HSE06 ΔSCF on r2SCAN geometries gives Al substituting for Hf neighboring Ta substituting for Hf in monoclinic hafnia (P2$_1$/c, no. 14) (charge 0, atom: Al with 6 O at 1.85 to 2.07 Å, part of the defect) (remark: such values missed their lab check, which had only other elements) an Al 2p core-level shift with respect to Al_Hf in the -1 charge state of 0.16 eV.
r2SCAN+rVV10//rev-vdW-DF2 predicts that HCOOH adsorbed on Ru(10-15) precovered with 8.9 CO per nm² (1.35 nm² cell) (remark: the same calculation in rev-vdW-DF2 missed its lab check on clean surfaces; the layer rearranges into a higher form than its reference, and a lower one may exist; the search may have missed a lower arrangement of the layer) has an adsorption energy (negative values indicate binding) of -1.25 eV.
r2SCAN-D4/SMD//B3LYP-D4 gives H$_2$O$_2$ oxidation of the Si–H bond in Si(OSiH$_3$)$_2$(SiH$_3$)-H in water in the presence of HF (cluster model of native oxide on Si) (3 extra waters included explicitly, relative to the preassociated etchant at 1 M, multistep oxidation path) (remark: this method missed its lab check) a Gibbs free energy of association of the separated reactants into the reactant complex at 25 °C of 32.2 kJ mol⁻¹, a Gibbs energy of the addition intermediate at 25 °C measured from the isolated reactants of 61.2 kJ mol⁻¹, a ΔG‡ of TS2 for H transfer with O–H formation, Si–H cleavage and O–O cleavage at 25 °C, measured from the separated reactants of 77.2 kJ mol⁻¹ and a free energy of the product complex with respect to the isolated reactants at 25 °C of -437.6 kJ mol⁻¹.
r2SCAN + T-matrix and Boltzmann transport predicts that Co on a lattice site in diamond (carbon) (charge state -2, 3 unpaired electrons, free-carrier scattering neglected, defect concentration 1 × 10²⁰ cm⁻³) (remark: this method missed its lab check on dopants that give free carriers; leaves out scattering by the defect's spin or reorientation) has a lattice thermal conductivity at 300 K with defect scattering from the mass difference only of 658 W/mK and a lattice thermal conductivity at 300 K with defect scattering from force-constant changes only of 917 W/mK.
ωB97M-V/SMD//B3LYP-D4 predicts that the aqueous cleavage of the Ga-N bond of Ga(OH)2(H2O)-NHGa(OH)2(H2O) (a cluster model of GaN) by HF with H3O⁺ (3 further explicit waters, etchant at 1 mol/L, its parts already together, a path on which the metal first binds the new group) (remark: this method missed its lab check; includes the metal's uptake of water; the metal may hold too few waters; forms with a further bridge, which can be much lower, were left out) has a Gibbs free energy of association of the separated reactants into the reactant complex at 25 °C of -57.4 kJ mol⁻¹, a Gibbs energy of activation Δ‡G for TS1 measured from the isolated reactants (formation of the Ga-F bond, 25 °C) of -25.0 kJ mol⁻¹, a relative Gibbs energy ΔG of the intermediate (bond uncleaved, incoming non-water group bound to the metal, 25 °C, separated reactants as zero) of -75.1 kJ mol⁻¹ and a free energy of the product complex with respect to the isolated reactants at 25 °C of -90.2 kJ mol⁻¹.
r2SCAN+rVV10 predicts that the band of the O-H stretch of OH bonded to Hf (the 2nd highest in wavenumber of 3 such; one mode per cell) at the reacting site before the step Hf-O-H* + TiCl4 → Hf-O-TiCl3* + HCl (earlier: HfCl4 binds at O-H and loses Cl as HCl, then H2O replaces the grafted group's Cl with OH, releasing HCl (three times)) on α-cristobalite SiO$_2$(101) surface with 4.9 single silanol groups per nm² (simulation cell of 1.6 nm²) (remark: not checked against measurements) has an IR intensity per cell from the dynamic dipole normal to the surface of 0.3 km/mol.
PBEsol (partly with r2SCAN force constants) + T-matrix gives P substituting for As in zinc-blende gallium arsenide (charge-neutral) (remark: not checked against measurements) a lowest frequency of resonant phonon scattering, identified from phase shifts, sharp or broad of 3.2 THz.
rev-vdW-DF2 gives OH on Al/Co-terminated CoAl(110) in the presence of preadsorbed oxygen (13.2 × 10¹⁴ atoms/cm²) (A = 0.91 nm²) (remark: this method missed its lab check on clean surfaces; the surface itself rearranges; the layer rearranges into a higher form than its reference, and a lower one may exist; an adsorbed state may be short-lived; may include a further rebuilding of the surface) an E$_{form}$ using H$_2$O gas and H$_2$ gas as references of -1.74 eV and a change in adsorption energy relative to the clean surface (positive = weaker binding) of -0.87 eV.
r2SCAN+rVV10 gives a free-standing (100) slab of nonpolar orthorhombic (Pbcn) Hf$_{0.5}$Zr$_{0.5}$O$_2$ with 6 cation layers (orientation referred to a 4.9 Å × 5.7 Å × 5.2 Å cell, cation planes alternately Hf and Zr, 1 surface O replaced 1:1 with NH per 30 Å² on each face) (remark: not checked against measurements; it may have no barrier to the lower form; only metastable) an in-plane polar displacement of cations relative to anions at the film centre (magnitude) of 0.059 Å and a magnitude of the out-of-plane cation off-centering relative to the anions at the slab center of 0.000 Å.
hybrid DFT (HSE06) predicts that Mg substituting for Ga neighboring Mg substituting for Ga in wurtzite gallium nitride (lowest-energy configuration for each charge state) (remark: not checked against measurements) has a lowest principal value of the elastic dipole tensor for q = -1, E$_F$ = E$_{VBM}$ (positive = expansive) of 5.0 eV, an intermediate principal value of the elastic dipole tensor (positive = expansive) for charge state -1, Fermi level at the VBM of 9.8 eV and a largest principal value of the elastic dipole tensor in charge state -1 with the Fermi level at the VBM (positive for lattice expansion) of 10.3 eV.
HSE06 (relaxed in HSE06) gives the fluorine-on-oxygen substitutional defect in InGaZnO$_4$ (amorphous, 270 K/ps cooling) (O position, pre-defect bond distances (Å): 1.88 (Ga), 2.18 (In), 2.22 (Ga), 2.30 (In)) (remark: a learned potential made the glass; not checked against measurements; one site in one model; may include the glass's own relaxation; includes a lasting rearrangement of the glass) a (-/+) level's depth below the conduction band minimum of 0.00 eV.
DFT (r2SCAN) gives a Zn atom (bonded to 4 O; 2.51 Å from the defect) at an O vacancy holding one H (charge +1; as H on metal; the missing O was bonded to 1 In and 3 Zn; nearest metals Zn at 1.8 Å, In at 2.1 Å, Zn at 2.5 Å, Zn at 2.6 Å and Zn at 2.9 Å) in amorphous In-Zn oxide (In:Zn = 1:3) (remark: such values missed their lab check; a learned potential made the glass; the sign means little, as η is near 1) a nuclear quadrupole coupling constant C_Q of ⁶⁷Zn of 26.6 MHz and an electric-field-gradient (EFG) asymmetry η of 0.96.
RPBE//rev-vdW-DF2 predicts that Ta(CH$_3$)$_2$(NH)Cl(ads) → Ta(CH$_3$)(NH)Cl(ads) + CH$_3$(ads) on ε-TaN(10-11) (N termination) (remark: this method puts whole depositions too far uphill) has a ΔE$_r$ (each adsorbed species calculated separately) of -0.61 eV.
HSE06 on r2SCAN geometries gives a Ga atom (bonded to 4 O; 2.92 Å from the defect) at interstitial H (charge -1; as a hydroxyl; nearest metals Ga at 2.3 Å, Ga at 2.5 Å, In at 2.5 Å, Ga at 2.9 Å and In at 3.0 Å) in a-InGaO (In:Ga = 1:2) (remark: such values missed their lab check; a learned potential made the glass; metals trap two of the electrons, and in HSE06 such forms are almost never as stable as charge +1; includes a lasting rearrangement of the glass) a gallium-71 quadrupolar coupling C_Q of -14.4 MHz.
ωB97M-V/C-PCM//B3LYP-D4 gives Al–O bond cleavage in Al(OH)$_2$(H$_2$O)-OAl(OH)$_2$(H$_2$O) (a cluster model of Al$_2$O$_3$) by H$_2$PO$_4$⁻ in aqueous solution (with 3 extra explicit water molecules and 1 M etchant, route where the new group first attaches to the metal) (remark: this method missed its lab check; includes the metal's uptake of water; the metal may hold too few waters; forms with a further bridge, which can be much lower, were left out) a Gibbs free energy of association of the separated reactants into the reactant complex at 25 °C of -33.2 kJ mol⁻¹, a ΔG$_{TS1}$ referenced to the separate reactants (Al–O bond making and H transfer, T = 25 °C) of -35.2 kJ mol⁻¹, a relative Gibbs energy ΔG of the intermediate (bond uncleaved, incoming non-water group bound to the metal, 25 °C, separated reactants as zero) of -74.0 kJ mol⁻¹, a free energy of the second transition state (Al–O bond breaking) relative to the isolated reactants at 25 °C of -38.5 kJ mol⁻¹ and a free energy of the product complex with respect to the isolated reactants at 25 °C of -58.0 kJ mol⁻¹.
PBEsol ΔSCF on r2SCAN+rVV10 geometries gives a Cl atom (in Cl2Zr; bonded to Zr; one of 2 alike) of the adsorbed product of the step O-H* + O-ZrCl3* → (O)2ZrCl2* + HCl (earlier: ZrCl4 binds at O-H and loses Cl as HCl) on hydroxylated α-Al2O3(0001), with 15.3 bridging OH per nm² (coverage 0.73 per nm²) (remark: not checked against measurements; the product may have lower forms) a Cl 2p3/2 binding energy minus that of Cl bonded to Zr in gaseous ZrCl$_4$ of -3.39 eV.
PBEsol ΔSCF on r2SCAN+rVV10 geometries predicts that a Cl atom (bonded to Zr) of intact adsorbed ZrCl4 on TiO$_2$(001) (anatase, hydroxylated, terminal OH at 4.7 nm⁻²) (coverage 0.78 × 10¹⁴ cm⁻²) (remark: not checked against measurements; the real surface's full reconstruction is left out) has a Cl 2p3/2 binding energy minus that of Cl bonded to Zr in gaseous ZrCl$_4$ of -2.79 eV.
r2SCAN on r2SCAN+rVV10 geometries predicts that an N atom (in a molecule with no bond to the surface; bonded to H, N and C) of intact adsorbed benzotriazole on (OH + H)/Si(100)-(2×1) (one pair per dimer, all OH on one side of the row) (coverage 0.85 × 10¹⁴ cm⁻²) (remark: the surface is metastable, as it has a lower form; less sure, as electrons probably drifted into a level that the hole pulls down) has a final-state Bader charge of N, including the core-hole charge of -1.02 e and a number of electrons gained by the adsorbate on core-hole formation from Bader analysis, which overestimates the charge transfer of 0.12.
RPBE//rev-vdW-DF2 predicts that the Si$_2$Cl$_6$* → SiCl$_2$SiCl$_3$* + Cl* step on a NiSi(111) slab with Ni/Si termination and 1.3 iPr-amd per nm² already adsorbed (1.54 nm² cell, iPr-amd: N,N'-diisopropylacetamidinate) (remark: the clean surface's cell may differ in width) has a coverage-induced shift of the transition-state energy from its clean-surface value, both relative to the gas phase of -0.21 eV.
DD-PBE0 on HSE06 geometries predicts that Au substituting for Ga in β-gallium(III) oxide (C2/m, no. 12) (charge +1, spin 1/2, on the Ga site with 6 O at a mean 2.00 Å, about C1 symmetry, nucleus: Au with 6 O at 1.99 to 2.25 Å, part of the defect and with the most spin) has an atomic spin population (Voronoi partitioning) of 0.395 electrons.
PBEsol on r2SCAN geometries predicts that Rh diffusion by exchange with a vacancy in ruthenium monosilicide (Pm-3m, no. 221) (Ru sublattice, paired with V_Ru, rich limits at the elemental references or the onset of spontaneous vacancy formation, other compounds not considered) (remark: the same calculation in r2SCAN missed its lab check; an upper bound; sensitive to the numerical settings; diffusion in real samples may be far faster) has an E$_a$ for diffusion, equilibrium c$_v$, Ru-rich of 5.40 eV and an E$_a$ for diffusion, equilibrium c$_v$, Si-rich of 4.48 eV.
binary-encounter-Bethe (BEB) theory on G0W0 levels//ωB97X-D3(BJ) gives gaseous MoO2Br (name: bromodioxomolybdenum) (remark: not checked against measurements) a total electron-impact ionization cross section at 10 eV of 0.0199 Å², a total electron-impact ionization cross section at 12 eV of 0.220 Å², a total electron-impact ionization cross section at 15 eV of 1.55 Å², a total electron-impact ionization cross section at 20 eV of 4.22 Å², a total electron-impact ionization cross section at 30 eV of 7.68 Å² and a total electron-impact ionization cross section at 50 eV of 10.6 Å².
HSE06-D3(BJ)//r2SCAN+rVV10 gives the reaction B(C2H5)2* → BH(C2H5)* + C2H4(g) (β-hydride elimination; the group's β H atom goes to the B atom that bore the alkyl) at the two atoms of one dimer (Ge-B(C2H5)2 and Ge-H) on otherwise H-covered Si(001)-2×1, with its top layer of Ge (simulation cell of area 2.36 nm²) (remark: not checked against measurements; no saddle was found) an energy barrier of 1.79 eV.
binary-encounter-Bethe (BEB) theory on G0W0 levels//ωB97X-D3(BJ) gives gaseous Cu(dmap)2 (name: bis(1-dimethylamino-2-propoxo)copper) (remark: not checked against measurements) an electron-impact ionization rate constant (Maxwellian EEDF, T$_e$ = 2 eV) of 1.2e-15 m³/s, an electron-impact ionization rate constant (Maxwellian EEDF, T$_e$ = 3 eV) of 8.3e-15 m³/s, an electron-impact ionization rate constant (Maxwellian EEDF, T$_e$ = 5 eV) of 5.1e-14 m³/s and an electron-impact ionization rate constant (Maxwellian EEDF, T$_e$ = 10 eV) of 2.6e-13 m³/s.
B2GP-PLYP-D3(BJ)//ωB97X-D3(BJ) predicts that gaseous TaF5(NCMe) (name: (acetonitrile)pentafluorotantalum) (remark: not checked against measurements; the ion may have a lower form) has an EA (adiabatic) of 1.08 eV.
r2SCAN+rVV10 gives a polar orthorhombic Hf$_{0.5}$Zr$_{0.5}$O$_2$(111) thin film (space group Pca2_1) with platinum (111) top and bottom electrodes shorted together (6 cation planes thick, ordered alloy, fcc Pt strained to fit the film, abrupt single-domain model, polarization counted from cubic fluorite, with W in place of all the outermost cations and 1 O added for each outermost cation at its top interface, polarized away from the top interface, planes counted from the interface that the polarization points away from) (remark: not checked against measurements; an electrode reconstructed; the film became distorted at an interface) a layer-resolved density of states at E$_F$ for cation layer 1 of 0.82 per eV per cation, a layer-resolved density of states at E$_F$ for cation layer 2 of 0.0087 per eV per cation, a layer-resolved density of states at E$_F$ for cation layer 3 of 0.00038 per eV per cation, a layer-resolved density of states at E$_F$ for cation layer 4 of 0.00015 per eV per cation, a layer-resolved density of states at E$_F$ for cation layer 5 of 0.0023 per eV per cation and a layer-resolved density of states at E$_F$ for cation layer 6 of 0.039 per eV per cation.
r2SCAN+rVV10 predicts that a surface O atom (bonded to H and 2 Zn; accepting an H bond from O; 0.2 Å above the adsorbate-free surface's top heavy atom) beside the adsorbed product of the step O-H* + SnMe(NMe2)3 → O-SnMe(NMe2)2* + HNMe2 on hydroxylated wz-ZnO(0001) (5.6 μ-OH nm⁻²) (coverage 0.92 × 10¹⁴ cm⁻²) (remark: the slab has an unscreened polarization field; the product may have lower forms) has a d_O-H of 0.96 Å, a smallest bond length d(O–Zn) of 2.07 Å, a distance from O to its farthest bonded Zn neighbor of 2.09 Å and a H-bond distance as acceptor, measured to the H on the donor O of 2.00 Å.
harmonic transition-state theory on optB88-vdW//rev-vdW-DF2 gives SiHCl$_3$* → SiCl$_3$* + H* on F-precovered, Si-terminated Mo$_3$Si(110) (14.8 F/nm²) (A = 1.35 nm²) (remark: the same calculation in rev-vdW-DF2 missed its lab check on clean surfaces' barriers; the surface itself rearranges; the layer rearranges into a higher form than its reference, and a lower one may exist; the layer rearranges into a lower form than its reference; the layer has a lower arrangement that the search missed; counts from the reactant's rearranged layer; the top may be too high, as its layer is in a higher form than the reactant's; may include a further rebuilding of the surface; the barrier may be too low, as DFT didn't follow the whole path) a base-10 logarithm of the per-site reverse rate constant in s⁻¹ at 300 °C and unit coverages of -0.2.
TASK on r2SCAN geometries gives Zn2SnO4 (P4122) with Cl on 1.56% of the O sites (7.7×10²⁰ cm⁻³) (periodic array of neutral dopants, site beside 3 Zn and 1 Sn, at the undoped r2SCAN lattice, no spin-orbit coupling) (remark: not checked against measurements) a Fermi energy above the conduction band edge for jellium doping of the pure host to the same electron density of 0.893 eV.
HSE06+rVV10 on r2SCAN+rVV10 geometries predicts that lone Sr adatom on a suspended 1H-MoS$_2$ sheet, one layer thick, with a 21.8° tilt boundary of pentagons and heptagons with S-S bonds (adatom binding site, substrate supercell of 120 atoms) (remark: the cell has a second, opposite boundary; the spin state depends on the k-mesh) has an E$_{HOMO}$ − E$_{vac}$ (atom side) of -5.07 eV and a LUMO energy relative to the vacuum level on the atom's side of -4.69 eV.
TASK gives an N vacancy with added H near the interface of SiO2 on GaN(1-100) (0.5 Å into the GaN from interface 1) (remark: one site in one model; the passivant doesn't stay bonded at the defect; includes a wider rearrangement of the stack; the same calculation in HSE06 missed its lab check) a Fermi level position above the GaN VBM where the stable charge state changes between -1 and -2 of 3.03 eV.
DFT-PBEsol predicts that cation–anion codoped Pca2₁ Hf$_{0.5}$Zr$_{0.5}$O$_2$ (Sc on 6.25% of cation sites, Cl on 3.12% of anion sites) (fully relaxed, single Hf$_{15}$Zr$_{15}$Sc$_2$O$_{62}$Cl$_2$ SQS) (remark: not checked against measurements) has a mean high-frequency relative permittivity of 5.37.